Computed values

With PET-MAD-S 1.6 (machine-learned potential), we obtain for RbNaS [P4/nmm] (-0.5% axial strain in the [001] direction) a mean κ_lat (T = 300 K) of 1.883 W/m·K, a κ_lat ⊥ c at room temperature of 2.094 W/m·K, a c-axis lattice thermal conductivity at room temperature of 1.459 W/m·K and a κl,avg (300 K, no isotope scattering) of 1.888 W/m·K.

With PET-MAD-S 1.6 (machine-learned potential), we obtain for Rb2Zn2H4ClF [I4/mmm] a lowest Γ-point phonon frequency excluding acoustic modes (imaginary reported as negative) of -1178 cm⁻¹.

Calculations on Bi3SbS3Te3 [Pm] (uniaxial ε_[010] = -2.4%, ε⊥ = 0) with SevenNet-0+D3(BJ) (machine-learned potential) (remark: without LO-TO splitting) yield a highest Γ-point phonon frequency of 219 cm⁻¹.

Calculations on PdO2 [P-3m1] with vdW-DF3-opt1 yield an electron effective mass of 0.71 m_e.